Computed values

r2SCAN gives a single additional Ge atom in hexagonal zirconium diboride [P6/mmm, no. 191] (having taken the site of one B, which it pushed off) a magnetic moment of Ge of 0 μB, a relaxation volume of 23.8 Å³, a shortest Ge-B distance of 2.05 Å and a shortest Ge-Zr distance of 2.63 Å.